Ba2SrGa2As4 in C2/m by r2SCAN+rVV10 => elastic tensor component C44 15.6 GPa, elastic tensor component C55 22.0 GPa, elastic tensor component C66 29.5 GPa, elastic tensor component C15 2.9 GPa, elastic tensor component C25 -2.0 GPa, elastic tensor component C35 8.7 GPa
HfTiTe4 in P2/m, monoclinic by r2SCAN+rVV10 => shear modulus of elasticity 20.3 GPa, Young's modulus (Y) 49.2 GPa, negative ratio of transverse to axial strain 0.21, volumetric mass density 7.02 g/cc, incompressibility K 25.9 GPa, universal anisotropy 1.4
C38H24Co2N6O10 in P-1, triclinic by r2SCAN+rVV10 => elastic tensor component C44 26.1 GPa, elastic tensor component C55 19.2 GPa, elastic tensor component C66 6.6 GPa, elastic tensor component C14 4.1 GPa, elastic tensor component C15 6.0 GPa, elastic tensor component C16 1.4 GPa
In2SnS4 in Cmcm, orthorhombic by DFT-r2SCAN => avg. Bader vol. (In) 15.4 Å^3, avg. Bader vol. (Sn) 21.6 Å^3, avg. Bader vol. (S) 25.8 Å^3